Computed values

Compound & Space group & System & Functional & Remark & Result \\
\hline
Mg/La co-doped BaTiO3 perovskite (1 Mg replacing Ti and 2 La replacing Ba per 8 f.u.) & - & most stable of the configurations tested, unstressed, monoclinic Cm & HSE06 on r²SCAN+rVV10 geometries & not checked against measurements & calculated band gap 3.7 eV \\
baddeleyite (ZrO2) & - & magnesium atom occupying a zirconium lattice site next to an yttrium atom occupying a zirconium lattice site, most stable geometry for each charge state & HSE06 & the supercell may bias an open shell's anisotropy; not checked against measurements & change in formation energy at a hydrostatic volume change of -1.5% (charge 0) 118 meV; change in formation energy at a hydrostatic volume change of +1.5% (charge 0) -101 meV; change in formation energy at -2% biaxial strain in the (001) plane (charge 0) 124 meV; change in formation energy at +2% biaxial strain in the (001) plane (charge 0) -217 meV; change in formation energy at -1% strain under uniaxial stress along [100] (charge 0) 68 meV; change in formation energy at +1% strain under uniaxial stress along [100] (charge 0) -66 meV \\
diffusion of the pair of substitutional Ta and a vacancy on Si sites in bulk tetragonal MoSi2 & - & - & r2SCAN & this method missed its lab check & migration barrier 1.23 eV \\
a single Mo adatom on Ti(0001) & - & - & transition-state theory on PBEsol & the same calculation in r2SCAN+rVV10 missed its lab check on barriers; the program warned about an electronic state; functionals disagree on its spin; the prefactor is assumed, and may be tenfold off & rate per path of exchange with a surface atom (25 °C) 230 s⁻¹; rate per path of exchange with a surface atom (100 °C) 23000 s⁻¹; rate per path of exchange with a surface atom (250 °C) 4.1e+06 s⁻¹; rate per path of exchange with a surface atom (400 °C) 7.4e+07 s⁻¹ \\
ordered Hf0.5Zr0.5O2 & P-1 & chromium interstitial defect, ordered phase of the alloy & r2SCAN & this charge state isn't settled & distance from the Cr atom to its nearest neighbour, O (charge 0) 2.00 Å; distance from the Cr atom to its nearest neighbour, O (charge -1) 2.00 Å \\
first transition state in the aqueous cleavage of the Si-Si bond of SiHF2-SiH3 (a cluster model of silicon) by HF2⁻ with NH4⁺ & - & 3 further explicit waters, etchant at 1 mol/L, its parts already together, associative path; at this point: Si-F forms & B3LYP-D4/C-PCM & - & Si-Si distance (bond to the leaving group) 2.338 Å; magnitude of the imaginary frequency 57 cm-1; Si-F distance (forming bond) 2.244 Å; angle between the forming bond and the bond to the leaving group 80 degrees \\
a-InGaZnO (In:Ga:Zn = 1:3:6) & - & 84 O atoms, defect-free quenched configuration #7 & r2SCAN & such values missed their lab check; a learned potential made the glass & mean size of the quadrupole coupling C_Q of ¹⁷O (over all) 3.85 MHz; mean size of the quadrupole coupling C_Q of ¹⁷O (over the 48 bonded to 3 metals) 4.84 MHz; mean size of the quadrupole coupling C_Q of ¹⁷O (over the 35 bonded to 4 metals) 2.50 MHz \\
reaction Al(iPr-amd)(CH3)* → Al(CH3)* + iPr-amd* on Al/Cu-terminated η2-CuAl(001) (axes b < c < a) & - & iPr-amd: N,N'-diisopropylacetamidinate & r²SCAN+rVV10//rev-vdW-DF2 & the same calculation in rev-vdW-DF2 missed its lab check; the barrier may be far too high, as the path may not begin at the reactant's lowest pose & activation barrier from the adsorbed reactant 1.54 eV \\
C-substituted 2H-MoS2 (P63/mmc, 2.08% of S replaced, N_C = 7.7×10²⁰ cm⁻³) & - & bulk layered solid, periodic dopant array in the neutral charge state, lattice constrained to that of the undoped solid (r2SCAN+rVV10) & r²SCAN+rVV10 & not checked against measurements & mean linear lattice strain if the cell were freed -0.077 %; lattice strain along c if the cell were freed -0.240 %; lattice strain perpendicular to c if the cell were freed 0.004 %; linear lattice strain per dopant density -1.01 Å³; calculated change in the band gap from the dopants' lattice strain alone -0.013 eV \\
CH2 adsorbed on Si-terminated PtSi(011) (axes b < a < c) precovered with 3.8 CH3 per nm² & - & simulation cell of 1.58 nm² in the surface plane & rev-vdW-DF2 & this method missed its lab check on clean surfaces; an adsorbed state may be short-lived & change in adsorption energy from the clean surface (positive if weaker) -0.05 eV \\
α-quartz SiO2 & - & aluminum atom occupying a silicon lattice site next to a sodium interstitial defect, charge -1, spin 1/2, about C1 symmetry, nucleus: O with 2 Si at 1.59 to 1.78 Å and 1 Na at 2.39 Å, 1.78 Å from the atom with the most spin & r²SCAN on HSE06 geometries & this charge is never the stable one & quadrupole coupling eQVzz/h of ¹⁷O -3.72 MHz; net spin on the atom (in its Voronoi cell) 0.131 electrons \\
pristine hexagonal La2O3(0001) & - & S atom (in F4S; bonded to 4 F) of reacted SF6 (split into F4S (on La) and 2 × F (on La)), surface coverage 0.83 nm⁻² & HSE06 ΔSCF on r²SCAN+rVV10 geometries & its lab check passed, but had no case like this; other products may be lower; a little less sure, as it converged slowly; functionals disagree widely & core-level S 2p3/2 binding energy (from the vacuum level of the adsorbate-free surface, calibrated to one measured line) 175.29 eV \\
anatase TiO2 & I4_1/amd & chromium atom occupying a titanium lattice site, charge +2, spin 1, about Cs symmetry, nucleus: O with 1 Cr at 1.87 Å and 2 Ti at 2.00 to 2.01 Å, 1.87 Å from the atom with the most spin, mean of 2 alike & HSE06 & a lower, rearranged state exists; the ground state is unsure & isotropic ¹⁷O hyperfine coupling a -5.18 MHz; axial ¹⁷O hyperfine coupling b (A∥ = a + 2b) -5.21 MHz; quadrupole coupling eQVzz/h of ¹⁷O -3.74 MHz; field-gradient asymmetry η 0.11; net spin on the atom (in its Voronoi cell) 0.072 electrons; net s spin on the atom (in its PAW sphere) 0.002 electrons \\
diamond cubic Si & Fd-3m & substitutional gallium next to substitutional sulfur, N↑ − N↓ equivalent to 0 μB at q = +1 and 1 μB at q = 0 & DD-r²SCAN & such values missed their lab check & vertical emission energy if radiative (electron capture at charge +1) 0.21 eV; vertical photoionization energy (electron release from charge 0) 0.30 eV; vertical emission energy if radiative (hole capture at charge 0) 0.85 eV; vertical photoionization energy (hole release from charge +1) 0.94 eV \\
Si-H bond scission in Si(SiH3)F2-H by HF2⁻ and NH4⁺ in aqueous solution (model of silicon) & - & 3 additional explicit water molecules, 1 M preassociated etchant, associative pathway & ωB97M-V/SMD//B3LYP-D4 & this method missed its lab check & Gibbs energy of the reactant complex relative to the separated reactants (25 °C) 22.7 kJ/mol; Gibbs energy of the first intermediate relative to the separated reactants (adduct, 25 °C) -5.1 kJ/mol; Gibbs energy of the second transition state relative to the separated reactants (Si-F forms and H transfer, 25 °C) 25.7 kJ/mol; Gibbs energy of the second intermediate relative to the separated reactants (adduct, 25 °C) 22.3 kJ/mol; Gibbs energy of the third transition state relative to the separated reactants (Si-H breaks and H transfer, 25 °C) 32.5 kJ/mol; Gibbs energy of the product complex relative to the separated reactants (25 °C) -119.9 kJ/mol \\
bare MgO(100) & - & Mo atom (bonded to 6 C) of intact adsorbed Mo(CO)6, coverage 0.71 per nm² & r²SCAN on r²SCAN+rVV10 geometries & a bond of the surface opens & Bader charge of Mo (ground state) 1.36 e; Bader charge of Mo (with the core hole, counting its charge) 1.07 e; adsorbate's gain of Bader electrons with the core hole (which overstates the charge transfer) 0.15 \\